DFT results

single Os adatom on the W(110) surface
functional: GGA-PBEsol
remark: the same calculation in r2SCAN+rVV10 missed its lab check on metal adatoms
adsorption energy from the free atom (negative if bound): -8.724 eV

a single Pt adatom on bare ZrN(100)
functional: r2SCAN+rVV10
remark: this method missed its lab check on metal adatoms; the program warned about an electronic state
adsorption energy from the free atom (negative if bound): -5.269 eV

single antimony adatom supported on monolayer HfS2 in the 1T phase
functional: GGA-PBEsol
remark: not checked against measurements
adsorption energy from the free atom (negative if bound): -1.015 eV

single Al adatom on 3% biaxially tensile-strained Rh(111)
functional: r2SCAN+rVV10
remark: this method missed its lab check on metal adatoms; the slab's magnetism may be an artefact
adsorption energy from the free atom (negative if bound): -4.921 eV

individual manganese atom adsorbed on the (0001) surface of titanium under an equibiaxial compressive strain of 3%
functional: r2SCAN+rVV10
remark: this method missed its lab check on metal adatoms; the adatom is metastable, as it's lower once it enters or rearranges the surface; probably depends on the cell's size; functionals disagree on its spin; the clean slab's structure differs between functionals
adsorption energy from the free atom (negative if bound): -3.340 eV

lone Mo adatom on the Cr-alloyed Cu(111) surface, with Cr in 25% of top-layer sites
functional: RPBE
remark: the same calculation in r2SCAN+rVV10 missed its lab check on metal adatoms; functionals disagree on its spin; the added element's arrangement is assumed
adsorption energy from the free atom (negative if bound): -3.301 eV

a single Ru adatom on Ru(0001) with a quarter monolayer of Cl
functional: RPBE
remark: the same calculation in r2SCAN+rVV10 missed its lab check on metal adatoms; the adatom is metastable, as it's lower once it enters or rearranges the surface; the added element's arrangement is assumed
adsorption energy from the free atom (negative if bound): -4.883 eV

single H adatom on the adsorbate-free W-terminated WC(0001) face
functional: RPBE
remark: not checked against measurements
adsorption energy from the free atom (negative if bound): -3.178 eV